Formula  Space group  System  experiment  Functional  Result
HfS4W  No. 187  +0.8% isotropic strain within the (0001) plane  -  rev-vdW-DF2  lattice constant a 3.363 Å; lattice constant c 12.27 Å; density 6.782 g/cm³; mean distance to the nearest neighbour 2.491 Å; shortest distance from W to its first shell of neighbours 2.461 Å; longest distance from W to its first shell of neighbours 2.461 Å
Si3C2Ge  P3m1  -  -  GGA-PBEsol  lattice constant a 3.073 Å; lattice constant c 19.05 Å; density 3.857 g/cm³; mean distance to the nearest neighbour 2.052 Å
SRO327  No. 139  [110] axis strained uniaxially by -1.5%  unstrained Sr3Ru2O7 (body-centred tetragonal, n=2 Ruddlesden-Popper, I4/mmm): a = 3.89, c = 20.732 Å (single crystal)  GGA-PBE  lattice constant a 3.954 Å; lattice constant c 20.54 Å; density 5.969 g/cm³; mean distance to the nearest neighbour 2.133 Å; shortest distance from Sr to its first shell of neighbours 2.464 Å; longest distance from Sr to its first shell of neighbours 2.835 Å
iron trichloride  -  atomically thin sheet  -  r²SCAN  lattice constant a 6.114 Å; mean distance to the nearest neighbour 2.381 Å; height between the outermost atoms 2.714 Å
C3Si2Sn3  No. 38  at 9 gigapascals  -  GGA-PBE  lattice constant a 3.268 Å; lattice constant b 6.097 Å; lattice constant c 13.28 Å; density 5.629 g/cm³; mean distance to the nearest neighbour 1.959 Å; shortest distance from Si to its first shell of neighbours 2.083 Å
LaLi3Mn2  No. 191  -  -  GGA-PBEsol  lattice constant a 5.170 Å; lattice constant c 4.869 Å; density 3.971 g/cm³; mean distance to the nearest neighbour 2.742 Å; shortest distance from La to its first shell of neighbours 2.985 Å; longest distance from La to its first shell of neighbours 2.985 Å
CGe8Si7  No. 8  at 4 gigapascals  -  LDA  lattice constant a 12.42 Å; lattice constant b 3.752 Å; lattice constant c 13.02 Å; density 4.392 g/cm³; mean distance to the nearest neighbour 2.236 Å; shortest distance from Ge to its first shell of neighbours 2.012 Å
CdI2-type nickel(IV) oxide  -  +0.5% isotropic strain within the (0001) plane  -  PBE+D3(BJ)  lattice constant a 2.832 Å; lattice constant c 4.374 Å; density 4.956 g/cm³; mean distance to the nearest neighbour 1.885 Å; shortest distance from Ni to its first shell of neighbours 1.885 Å; longest distance from Ni to its first shell of neighbours 1.885 Å
GeN2OSi  No. 4  -  -  GGA-PBE  lattice constant a 5.410 Å; lattice constant b 5.027 Å; lattice constant c 5.429 Å; density 3.643 g/cm³; mean distance to the nearest neighbour 1.707 Å; β of the conventional cell 116.7 °
BaCaO4V  No. 107  -  -  LDA  lattice constant a 3.790 Å; lattice constant c 12.63 Å; density 5.350 g/cm³; mean distance to the nearest neighbour 2.080 Å
LuTaYZr  No. 25  at 4 gigapascals  -  r²SCAN  lattice constant a 3.203 Å; lattice constant b 5.074 Å; lattice constant c 5.785 Å; density 9.467 g/cm³; mean distance to the nearest neighbour 3.057 Å; shortest distance from Zr to its first shell of neighbours 2.982 Å
B4MnNb  No. 47  [010] axis strained uniaxially by -3%  -  GGA-PBEsol  lattice constant a 3.064 Å; lattice constant b 3.070 Å; lattice constant c 5.243 Å; density 6.434 g/cm³; mean distance to the nearest neighbour 1.917 Å; shortest distance from Mn to its first shell of neighbours 2.288 Å